Calculated properties

- ScSnMoO6 (P42nm, #102): r2SCAN+U root-mean-square displacement of Sc along one axis at 0 K 0.041 angstrom, root-mean-square displacement of Sn along one axis at 0 K 0.030 angstrom, root-mean-square displacement of Mo along one axis at 0 K 0.030 angstrom, root-mean-square displacement of O along one axis at 0 K 0.054 angstrom
- CuIn5Se8 (F-43m, #216): r2SCAN+rVV10 root-mean-square displacement of Cu along one axis at 0 K 0.055 angstrom, root-mean-square displacement of In along one axis at 0 K 0.043 angstrom, root-mean-square displacement of Se along one axis at 0 K 0.043 angstrom
- ZrVO4 (P2/c, #13): r2SCAN+U root-mean-square displacement of Zr along one axis at 0 K 0.032 angstrom, root-mean-square displacement of V along one axis at 0 K 0.036 angstrom, root-mean-square displacement of O along one axis at 0 K 0.052 angstrom
- KMnPO3F3 (P21/c, #14): r2SCAN+U root-mean-square displacement of K along one axis at 0 K 0.063 angstrom, root-mean-square displacement of Mn along one axis at 0 K 0.042 angstrom, root-mean-square displacement of P along one axis at 0 K 0.043 angstrom, root-mean-square displacement of O along one axis at 0 K 0.062 angstrom, root-mean-square displacement of F along one axis at 0 K 0.066 angstrom
- La4FeGa3O12 (P-1, #2): r2SCAN+U root-mean-square displacement of La along one axis at 0 K 0.033 angstrom, root-mean-square displacement of Fe along one axis at 0 K 0.037 angstrom, root-mean-square displacement of Ga along one axis at 0 K 0.035 angstrom, root-mean-square displacement of O along one axis at 0 K 0.057 angstrom
- ordered Ba0.5Sr0.5S (P4/nmm, #129): r2SCAN+rVV10 root-mean-square displacement of Ba along one axis at 0 K 0.038 angstrom, root-mean-square displacement of Sr along one axis at 0 K 0.044 angstrom, root-mean-square displacement of S along one axis at 0 K 0.056 angstrom
- collinsite (Ca2Mg(PO4)2·2H2O): r2SCAN meta-GGA root-mean-square displacement of Ca along one axis at 0 K 0.050 angstrom, root-mean-square displacement of Mg along one axis at 0 K 0.052 angstrom, root-mean-square displacement of H along one axis at 0 K 0.124 angstrom, root-mean-square displacement of P along one axis at 0 K 0.040 angstrom, root-mean-square displacement of O along one axis at 0 K 0.058 angstrom
- Li3BP2O8 (P-1, #2): r2SCAN meta-GGA root-mean-square displacement of Li along one axis at 0 K 0.089 angstrom, root-mean-square displacement of B along one axis at 0 K 0.052 angstrom, root-mean-square displacement of P along one axis at 0 K 0.040 angstrom, root-mean-square displacement of O along one axis at 0 K 0.057 angstrom
- BaMo3Te3 (P63/m, #176): r2SCAN+rVV10 root-mean-square displacement of Ba along one axis at 0 K 0.042 angstrom, root-mean-square displacement of Mo along one axis at 0 K 0.033 angstrom, root-mean-square displacement of Te along one axis at 0 K 0.037 angstrom
- LaPd2Al3 (P6/mmm, #191): r2SCAN meta-GGA root-mean-square displacement of La along one axis at 0 K 0.035 angstrom, root-mean-square displacement of Pd along one axis at 0 K 0.040 angstrom, root-mean-square displacement of Al along one axis at 0 K 0.054 angstrom
- L21 Cu2ZrAl: r2SCAN meta-GGA root-mean-square displacement of Cu along one axis at 0 K 0.049 angstrom, root-mean-square displacement of Zr along one axis at 0 K 0.037 angstrom, root-mean-square displacement of Al along one axis at 0 K 0.051 angstrom
- BaSr2In6O12 (P-6, #174): r2SCAN meta-GGA root-mean-square displacement of Ba along one axis at 0 K 0.040 angstrom, root-mean-square displacement of Sr along one axis at 0 K 0.037 angstrom, root-mean-square displacement of In along one axis at 0 K 0.033 angstrom, root-mean-square displacement of O along one axis at 0 K 0.056 angstrom